Within HSE12, neutral Ti_Co in Ti7Co3 (P63mc) (supercell of 40 atoms) is found to have an average DOS within approximately ±0.4 eV of the Fermi level of 0.613 states/eV per atom.

BaIr (P63/mmc) was studied in r²SCAN+D3(BJ)+SOC (remark: doubtful), where its average DOS within approximately ±0.4 eV of the Fermi level equals 0.487 states/eV per atom.

Cr2Co3Ir3 (Fmmm) was studied in BLYP (remark: doubtful), where its average DOS within approximately ±0.4 eV of the Fermi level equals 1.127 states/eV per atom and its largest atomic spin magnetic moment equals 1.927 Bohr magnetons.

Neutral Cu_Au (next to 10 Au and 2 Cu) in Au8Cu (I4/mmm) (supercell of 27 atoms) was studied in WC, where its average DOS within approximately ±0.4 eV of the Fermi level equals 0.282 states/eV per atom.

In_Zn in Ni4Cu3Zn (I4/mmm) (1 of 4 replaced) was studied in BEEF-vdW, where its average DOS within approximately ±0.4 eV of the Fermi level equals 1.084 states/eV per atom.

Neutral v_P in Ta4CoP (I422) (supercell of 24 atoms) was studied in SCAN+rVV10, where its average DOS within approximately ±0.4 eV of the Fermi level equals 0.831 states/eV per atom.

Within r²SCAN+SOC, K substituting for Zr (site 1 of 4) in Zr5Te6 (P-3m1) (1 in 15) is found to have an average DOS within approximately ±0.4 eV of the Fermi level of 0.661 states/eV per atom.

Neutral v_Zr in Zr2MoCu (Fm-3m) (supercell of 32 atoms) was studied in PBEsol, where its average DOS within approximately ±0.4 eV of the Fermi level equals 0.740 states/eV per atom.

Within PBEsol, BaGa3Si (I4mm) is found to have an average DOS within approximately ±0.4 eV of the Fermi level of 0.267 states/eV per atom.

Neutral Ca_Pt (4-fold site) in Ca2Pt3CuGa4 (P-4m2) (supercell of 30 atoms) was studied in r²SCAN+D3(BJ), where its average DOS within approximately ±0.4 eV of the Fermi level equals 0.455 states/eV per atom.

Ta7Mo (Cmmm) was studied in PBEsol, where its average DOS within approximately ±0.4 eV of the Fermi level equals 1.200 states/eV per atom.

Neutral Au_Sn (next to 2 Sn) in Sr3AuSn3 (P-1) (supercell of 28 atoms) was studied in PBEsol, where its average DOS within approximately ±0.4 eV of the Fermi level equals 0.429 states/eV per atom.